Simulation summary

Q: What does r2SCAN give for WTl₄O₅ (space group I4, no. 79)?
A: The static permittivity is 36.7.

Q: What does HSE06 give for CdPbI₄ (space group P2₁/c, no. 14)?
A: The calculated least direct gap is 3.49 eV.

Q: What does r2SCAN give for VTiMgO₄ (space group P4₁22, no. 91)?
A: The volume is 10.7 Å³/atom.

Q: What does r2SCAN, against HSE06's band edges give for the H interstitial (Hᵢ) in GeSi₂C₃ (space group Cmc2₁, no. 36)?
A: The defect's donor level, below the conduction-band bottom is 1.51 eV, the defect's acceptor level, above the valence-band top is 1.73 eV, the defect's deepest level, from the nearer band edge is 1.51 eV and the formation energy of interstitial H⁺ at the valence-band top is 1.48 eV.

Q: What does r2SCAN+rVV10 give for a (0001)-oriented YRbO₂ surface (space group R3̄m, no. 166)?
A: The surface energy is 0.77 J/m2.

Q: What does r2SCAN+rVV10 give for AgK₂ (space group P3̄m1, no. 164)?
A: The energy of formation is 0.20 eV/atom.

Task: estimate the HSE06 result for AlBaGeN₃ (space group P2₁, no. 4).
Answer: calculated band gap 4.17 eV

Task: estimate the r2SCAN result for Ti₂BC (space group C2/m, no. 12).
Answer: bulk modulus 207 GPa